r²SCAN predicts that ScMn6Si6 in P6/mmm, No. 191 has a cell volume per atom of 13 Å3/atom. HSE gives AgZnInSe3 in I-42d a formation energy per atom of -0.6 eV atom⁻¹. r2SCAN+rVV10 predicts that Ag2CdSiSeS3 in Pc, No. 7 has a tensile modulus of 38 GPa. r²SCAN predicts that ZnIn4P4S in R3m, No. 160 has an elastic shear modulus of 33 GPa and a tensile modulus of 85 GPa. an optimally tuned hybrid with spin-orbit coupling predicts that Cu2SiSe3 in Cc, No. 9 has a computed bandgap energy of 1.5 eV. anisotropic Eliashberg theory in r2SCAN gives Na2Pd6P in Fm-3m, No. 225 a r2SCAN superconducting critical temperature from the anisotropic Eliashberg equations with any spin–orbit coupling (SOC) correction applied of 0.0 K. r²SCAN gives Ce3Th4O14 in C2/m, No. 12 a cell volume per atom of 14 Å3/atom. r2SCAN, from the Fermi surface gives Y2MgPd2 in P4/mbm, No. 127 an average plasma frequency of 3.85 eV.